Computed values

Q: What does B2GP-PLYP-D3(BJ)//ωB97X-D3(BJ) give for the gas-phase dissociation InMe(NHtBu) → In(NHtBu) + CH3 (remark: not checked against measurements)?
A: The bond dissociation energy (BDE) at 0 K is 0.67 eV.

Task: estimate the PBE0-D3(BJ)//ωB97X-D3(BJ) result for the unimolecular decomposition of SiHFClI(g) to SiHFI(g) and Cl(g) (remark: not checked against measurements).
Answer: bond dissociation energy (BDE) at 0 K 4.63 eV

Task: estimate the PBE0-D3(BJ)//ωB97X-D3(BJ) result for the gas-phase dissociation ZnH(SMe) → Zn(SMe) + H (remark: not checked against measurements).
Answer: bond dissociation energy (BDE) at 0 K 3.16 eV

Task: estimate the CCSD(T)//ωB97X-D3(BJ) result for the gas-phase dissociation Rh(N2) → Rh + N2 (remark: not checked against measurements; a ground state's spin is unsure; an atom's spin-orbit lowering may be too small).
Answer: bond dissociation energy (BDE) at 0 K 0.82 eV